Computed values

Crystal  System  Theory  Remark  Result
F on NbSi₂(10-12), Si-terminated and precovered with 16.3 F adatoms/nm²  1.53 nm² surface supercell  r2SCAN+rVV10//rev-vdW-DF2  the same calculation in rev-vdW-DF2 missed its lab check on clean surfaces; the surface itself rearranges; the layer rearranges into a higher form than its reference, and a lower one may exist; the layer has a lower arrangement that the search missed; may include a further rebuilding of the surface  adsorption energy (negative if bound) -4.78 eV; change in adsorption energy from the clean surface (positive if weaker) 0.30 eV
CH3 adsorbed on Al-terminated D023-ZrAl3(110)  -  RPBE//rev-vdW-DF2  the same calculation in rev-vdW-DF2 missed its lab check  adsorption energy (negative if bound) -1.84 eV; formation energy (against CH4(g) and H2(g)) 0.53 eV
adsorbed MoCl₅ on Mo(321) with preadsorbed CO at 7.2 per nm²  1.11 nm² surface supercell  r2SCAN+rVV10//rev-vdW-DF2  the same calculation in rev-vdW-DF2 missed its lab check on clean surfaces; the layer rearranges into a higher form than its reference, and a lower one may exist; it may split as it lands  adsorption energy (negative if bound) -4.55 eV
O₂/Ge(111)-(2×2) adatom/rest-atom reconstruction (bare)  0.60 intact molecules per nm²  r2SCAN+rVV10  this method missed its lab check; at best metastable, as a reacted form is lower in r2SCAN+rVV10; a bond of the surface opens  adsorption energy (negative if bound) -0.80 eV
HN(CH₃)₂ on η2-CuAl(001), Al/Cu termination, axes chosen so that b < c < a  -  r2SCAN+rVV10//rev-vdW-DF2  the same calculation in rev-vdW-DF2 missed its lab check  adsorption energy (negative if bound) -1.52 eV; formation energy (against CH4(g), NH3(g) and H2(g)) 0.59 eV
SiH2I2 adsorbed on Ni/Si-terminated NiSi(111) precovered with 1.9 acac per nm²  1.54 nm² cell, acac: acetylacetonate  rev-vdW-DF2  this method missed its lab check on clean surfaces  adsorption energy (negative if bound) -0.64 eV
C₂H₄(ads) on bare β-phase Si₃N₄(0001)  0.67 intact molecules per nm²  ωB97M-V//r2SCAN+rVV10  not checked against measurements; the surface is metastable, as it has a lower form  adsorption energy (negative if bound) -2.72 eV
TiCpCl3 adsorbed on Al-terminated Al3Ti(110) precovered with 2.9 CH3CH(CH2)CH3 per nm²  1.4 nm² surface supercell  rev-vdW-DF2  this method missed its lab check on clean surfaces; the program warned about an electronic state; the search may have missed a lower arrangement of the layer  adsorption energy (negative if bound) -0.87 eV; change in adsorption energy from the clean surface (positive if weaker) 0.05 eV
ZnEt2 adsorbed on GaN(10-10), with one OH on each top Ga and one H on each top N  1.01 intact molecules per nm²  RPBE-D3//r2SCAN+rVV10  not checked against measurements  adsorption energy (negative if bound) -0.78 eV
MoCl₅ adsorbed on amorphous HfO₂ (F: 6.7 nm⁻²)  0.84 intact molecules per nm²  ωB97M-V//r2SCAN+rVV10  not checked against measurements; partly dissociated, with a bond stretched by over 18%; one small patch, and a learned potential made the glass; the surface is metastable, as it has a lower form; a bond of the surface opens  adsorption energy (negative if bound) -2.09 eV
WCl₅ adsorbate on the clean (111) surface of palladium  0.95 intact molecules per nm²  r2SCAN+rVV10  this method missed its lab check  adsorption energy (negative if bound) -3.61 eV
atomic N adsorbed on diamond(111), with one H on each top C atom  1.14/nm² coverage  r2SCAN+rVV10  not checked against measurements; at best metastable, as a reacted form is lower in r2SCAN+rVV10  adsorption energy (negative if bound) -0.10 eV; adsorption energy (against half a free N2 molecule) 4.70 eV
Ru(dmbd)(CO)3 adsorbed on Al-terminated RuAl(100) precovered with 1.9 CH3CH(CH2)CH3 per nm²  1.61 nm² cell, dmbd: 2,3-dimethylbutadiene  r2SCAN+rVV10//rev-vdW-DF2  the same calculation in rev-vdW-DF2 missed its lab check on clean surfaces  adsorption energy (negative if bound) -1.42 eV; change in adsorption energy from the clean surface (positive if weaker) -0.18 eV
BCl3 adsorbed on Si(111), with one OH on each top Si atom  coverage 0.87 per nm², intact  ωB97M-V//r2SCAN+rVV10  not checked against measurements; an idealized termination; a bond of the surface opens  adsorption energy (negative if bound) -1.00 eV
MgCp2 adsorbed on bare In0.5Ga0.5As(110)  0.69 intact molecules per nm²  RPBE-D3//r2SCAN+rVV10  the same calculation in r2SCAN+rVV10 missed its lab check; partly dissociated, with a bond stretched by over 18%; the alloy is an ordered stand-in  adsorption energy (negative if bound) -0.94 eV
SiH2(NEt2)2 adsorbed on amorphous Al2O3 with 7.2 F per nm²  0.45 intact molecules per nm²  r2SCAN+rVV10  not checked against measurements; one small patch, and a learned potential made the glass; the surface is metastable, as it has a lower form  adsorption energy (negative if bound) -1.88 eV